First-principles data

Q: What does PBE give for WVO4 [Cmmm] (+1% uniaxial strain along [010])?
A: The distance from oxygen to the furthest atom in its first coordination sphere is 2.029 angstrom and the average transverse strain is -0.167 %.

Q: What does PBE give for Al2TaNbO8 [Cm, monoclinic] ((010) in-plane biaxial strain of +2%)?
A: The distance from oxygen to the furthest atom in its first coordination sphere is 2.253 angstrom and the out-of-plane strain ε⊥ for the (010) orientation is -1.298 %.

Q: What does PBEsol give for InGa2AlO6 [Cm, monoclinic] (+1% [010] uniaxial strain)?
A: The distance from oxygen to the furthest atom in its first coordination sphere is 2.195 angstrom and the average transverse strain is -0.277 %.

Task: estimate the PBEsol result for SnSiO4 [C2221, orthorhombic] ((001) in-plane biaxial strain of +2%).
Answer: distance from oxygen to the furthest atom in its first coordination sphere 1.645 angstrom

Q: What does PBEsol give for In2Au2O3S3 [C2, monoclinic] ((100) in-plane biaxial strain of -2%)?
A: The distance from oxygen to the furthest atom in its first coordination sphere is 2.249 angstrom and the out-of-plane strain ε⊥ for the (100) orientation is 2.166 %.

Q: What does PBEsol give for BaAl2ZrO6 [P21/m] (at 1.5 GPa)?
A: The distance from oxygen to the furthest atom in its first coordination sphere is 1.868 angstrom and the dilatation ΔV/V is -2.066 %.

Task: estimate the PBEsol result for HfZr2TiO8 [P2, monoclinic] (under 1.5 GPa).
Answer: distance from oxygen to the furthest atom in its first coordination sphere 2.151 angstrom and dilatation ΔV/V -0.797 %

Q: What does PBE give for NdOCl [Cmme]?
A: The distance from oxygen to the furthest atom in its first coordination sphere is 2.338 angstrom.

Task: estimate the PBE result for KLaZr2O6 [Pmma] (+1.5% biaxial strain in the (001) plane).
Answer: distance from oxygen to the furthest atom in its first coordination sphere 2.379 angstrom and out-of-plane strain ε⊥ for the (001) orientation -1.032 %

Task: estimate the PBE result for copper tungstate [P-1, triclinic] (-0.5% [010] uniaxial strain).
Answer: distance from oxygen to the furthest atom in its first coordination sphere 2.040 angstrom and average transverse strain 0.177 %

Task: estimate the PBEsol result for scandium tantalate [Cmc21, orthorhombic] (under 5 GPa).
Answer: distance from oxygen to the furthest atom in its first coordination sphere 2.170 angstrom and dilatation ΔV/V -4.640 %

Q: What does r2SCAN give for TaVO5 [Cmcm, orthorhombic] (under 2 GPa)?
A: The distance from oxygen to the furthest atom in its first coordination sphere is 1.955 angstrom and the dilatation ΔV/V is -2.821 %.

Q: What does PBE give for rubidium hydroxide [P21/m, monoclinic] ((001) in-plane biaxial strain of -0.8%)?
A: The distance from oxygen to the furthest atom in its first coordination sphere is 0.973 angstrom.

Task: estimate the PBE result for ZrTiO4 [P21/m] (at 2.5 GPa).
Answer: distance from oxygen to the furthest atom in its first coordination sphere 2.143 angstrom and dilatation ΔV/V -1.883 %

Q: What does PBEsol give for TaNb2VO10 [Pm, monoclinic] (under 8 GPa)?
A: The distance from oxygen to the furthest atom in its first coordination sphere is 2.161 angstrom and the dilatation ΔV/V is -4.167 %.

Task: estimate the PBEsol result for AgZn2GaO4 [P2/m, monoclinic] (under 4 GPa).
Answer: distance from oxygen to the furthest atom in its first coordination sphere 2.237 angstrom and dilatation ΔV/V -2.516 %

Q: What does r2SCAN give for alpha-silver orthovanadate ((001) in-plane biaxial strain of -1.5%)?
A: The distance from oxygen to the furthest atom in its first coordination sphere is 1.734 angstrom and the out-of-plane strain ε⊥ for the (001) orientation is 1.727 %.

Q: What does PBE give for TaNbO5 [Pmm2, orthorhombic] ((001) in-plane biaxial strain of +2%)?
A: The distance from oxygen to the furthest atom in its first coordination sphere is 2.099 angstrom and the out-of-plane strain ε⊥ for the (001) orientation is -1.291 %.

Task: estimate the r2SCAN result for NbTi3O8 [Pmm2] (+4.5% biaxial strain in the (100) plane).
Answer: distance from oxygen to the furthest atom in its first coordination sphere 2.144 angstrom and out-of-plane strain ε⊥ for the (100) orientation -3.250 %

Task: estimate the LDA result for InGaAl2O6 [Cm, monoclinic] ((001) in-plane biaxial strain of +0.5%).
Answer: distance from oxygen to the furthest atom in its first coordination sphere 2.067 angstrom and out-of-plane strain ε⊥ for the (001) orientation -0.460 %

Q: What does PBEsol give for Li4MoCrO8 [Amm2, orthorhombic] (-1.6% [010] uniaxial strain)?
A: The distance from oxygen to the furthest atom in its first coordination sphere is 2.031 angstrom and the average transverse strain is 0.326 %.

Q: What does PBEsol give for HfZr3O8 [C2/m, monoclinic] (-1.5% [010] uniaxial strain)?
A: The distance from oxygen to the furthest atom in its first coordination sphere is 2.104 angstrom and the average transverse strain is 0.511 %.

Task: estimate the PBEsol result for monoclinic InGaO3 [C2/m] (+3% biaxial strain in the (001) plane).
Answer: distance from oxygen to the furthest atom in its first coordination sphere 1.903 angstrom and out-of-plane strain ε⊥ for the (001) orientation -1.904 %

Task: estimate the r²SCAN+D3(BJ) result for H2SeO3 [P1, triclinic] (under 4 GPa).
Answer: distance from oxygen to the furthest atom in its first coordination sphere 1.704 angstrom and dilatation ΔV/V -12.52 %

Q: What does LDA give for theta-alumina (+1.6% [010] uniaxial strain)?
A: The distance from oxygen to the furthest atom in its first coordination sphere is 2.000 angstrom and the average transverse strain is -0.360 %.

Task: estimate the PBEsol result for PTaO4 [Cmmm, orthorhombic] (+2% [010] uniaxial strain).
Answer: distance from oxygen to the furthest atom in its first coordination sphere 1.759 angstrom and average transverse strain -0.280 %

Task: estimate the r2SCAN result for ZnInAlO4 [Imma, orthorhombic] (-3% [010] uniaxial strain).
Answer: distance from oxygen to the furthest atom in its first coordination sphere 2.166 angstrom and average transverse strain 0.876 %

Q: What does PBEsol give for GeSi3O8 [C2, monoclinic] (-2% [001] uniaxial strain)?
A: The distance from oxygen to the furthest atom in its first coordination sphere is 1.743 angstrom and the average transverse strain is -0.097 %.

Q: What does PBEsol give for CdMnGeO4 [Imma, orthorhombic] ((001) in-plane biaxial strain of +2.4%)?
A: The distance from oxygen to the furthest atom in its first coordination sphere is 2.266 angstrom and the out-of-plane strain ε⊥ for the (001) orientation is -2.601 %.

Q: What does r2SCAN give for calcium carbonate [Pnma, orthorhombic]?
A: The distance from oxygen to the furthest atom in its first coordination sphere is 1.295 angstrom.

Task: estimate the PBEsol result for monoclinic CuMnO2 (-1.5% [010] uniaxial strain).
Answer: distance from oxygen to the furthest atom in its first coordination sphere 1.919 angstrom

Q: What does PBEsol give for cadmium metastannate [C2/m, monoclinic] ((100) in-plane biaxial strain of +0.8%)?
A: The distance from oxygen to the furthest atom in its first coordination sphere is 2.285 angstrom and the out-of-plane strain ε⊥ for the (100) orientation is -0.579 %.